TASK gives an O vacancy near the interface of ZrO2/SiO2 on Si(001) (a-ZrO2, 3.7 Å from interface 3 = 2nd SiO2/ZrO2 interface, 3×Zr coordination) (remark: one site in one model; a lower structure may be missing; the same calculation in HSE06 missed its lab check) a (+2/0) charge transition level above the Si VBM of 0.48 eV.
HISS predicts that an O vacancy near the interface of SiO2 on Si(001) (0.3 Å into the Si from interface 1) (remark: one site in one model; a metastable level in HSE06; includes a wider rearrangement of the stack; its rebonding leaves an atom further out short of a bond; the same calculation in HSE06 missed its lab check) has a (+2/+1) charge transition level above the Si VBM of 0.14 eV.
HSE06 gives Ge on Si's site near the interface of HfO2/SiO2 on Si(001) (1.2 Å into the amorphous SiO2 from interface 2, the first interface of SiO2 with HfO2, at a site bonded to 4 O) (remark: one site in one model; one charge is only metastable; includes a wider rearrangement of the stack; this method missed its lab check) a (-1/-2) charge transition level above the Si VBM of -0.02 eV, a trap level depth Ec − Et for the -1/-2 transition, relative to Ec of silicon of 1.14 eV, a trap energy ET − EV for the -1/-2 transition, with respect to the a-SiO2 valence band of 3.58 eV, a thermodynamic transition level (-1/-2), energy below the conduction band minimum of amorphous SiO2 of 3.89 eV, a trap energy ET − EV for the -1/-2 transition, with respect to the a-HfO2 valence band of 3.18 eV and a thermodynamic transition level (-1/-2), energy below the conduction band minimum of amorphous HfO2 of 2.37 eV.
HISS gives interstitial O near the interface of Si2N2O on Si(001) (0.6 Å into the Si from interface 2, bonded to 2 Si at charge 0, bonded to 2 Si at charge -2) (remark: one site in one model; one charge is only metastable; its rebonding leaves an atom further out short of a bond; the defect moves or rebonds away from this site; the same calculation in HSE06 missed its lab check) a (0/-2) charge transition level above the Si VBM of 2.37 eV.
HSE06 gives interstitial hydrogen near the Al2O3/Si(001) heterointerface (0.8 Å inside a-Al2O3, from interface 2, the lower Si(001)/a-Al2O3 interface, bonded to 1 O in the +1 charge state and to 1 Si in the -1 state) (remark: one site in one model; its depth differs with its charge; this method missed its lab check) a (+1/-1) charge transition level above the Si VBM of 0.23 eV, a trap level depth Ec − Et for the +1/-1 transition, relative to Ec of silicon of 0.90 eV, a trap energy ET − EV for the +1/-1 transition, with respect to the a-Al2O3 valence band of 3.60 eV and a thermodynamic transition level (+1/-1), energy below the conduction band minimum of amorphous Al2O3 of 1.84 eV.
TASK gives an O vacancy near the interface of Hf0.5Zr0.5O2/SiO2 on Si(001) (4.6 Å into the amorphous Hf0.5Zr0.5O2 from interface 2, the first interface of SiO2 with Hf0.5Zr0.5O2, at a site bonded to 2 Hf + 1 Zr) (remark: one site in one model; a metastable level in HSE06; the glass itself may hold the carrier; not converged with the cell's size; a lower structure may be missing; the same calculation in HSE06 missed its lab check) a (+2/+1) charge transition level above the Si VBM of 0.98 eV.
TASK gives an O vacancy near the interface of Al2O3/SiO2 on Si(001) (1.4 Å into the amorphous SiO2 from interface 4, the lower (001) face of Si against SiO2, at a site bonded to 2 Si) (remark: one site in one model; one charge is only metastable; includes a wider rearrangement of the stack; the same calculation in HSE06 missed its lab check) a (+2/0) charge transition level above the Si VBM of -0.65 eV.
TASK gives interstitial H near the interface of Si3N4 on Si(001) (0.4 Å into the amorphous Si3N4 from interface 1, bonded to 1 N at charge +1, bonded to 1 Si at charge -1) (remark: one site in one model; one charge is only metastable; its rebonding leaves an atom further out short of a bond; its depth differs with its charge; the same calculation in HSE06 missed its lab check) a (+1/0) charge transition level above the Si VBM of 1.17 eV.
HISS gives interstitial Si near the interface of Si4O5N2 on Si(001) (4.4 Å into the amorphous Si4O5N2 from interface 1, bonded to 1 N + 1 O at charge +2, bonded to 1 H + 1 N + 1 O + 1 Si at charge 0) (remark: one site in one model; one charge is only metastable; the same calculation in HSE06 missed its lab check) a (+2/+1) charge transition level above the Si VBM of -0.58 eV.
HISS predicts that a silicon monovacancy near the interface of HfO2 with the (001) face of silicon (1.6 Å into the Si from interface 2, the lower (001) face of Si against HfO2, at a site bonded to 4 Si) (remark: one site in one model; the defect moves or rebonds away from this site; includes a wider rearrangement of the stack; not converged with the cell's size; the same calculation in HSE06 missed its lab check) has a (+2/+1) charge transition level above the Si VBM of 0.42 eV.
HSE06 predicts that N on Si's site near the interface of pseudomorphic Si0.75Ge0.25 on Si(001) (2.4 Å into the Si0.75Ge0.25 from interface 1, at a site bonded to 4 Si) (remark: one site in one model; this method missed its lab check) has a (0/-1) charge transition level above the Si VBM of 0.86 eV and a trap level depth Ec − Et for the 0/-1 transition, relative to Ec of silicon of 0.27 eV.